Computed values

monoclinic GaAlIn3BP6 [Cm] by HSE06 → mean distance from Al to its 4 nearest neighbours 2.330 Å, mean distance from In to its 4 nearest neighbours 2.530 Å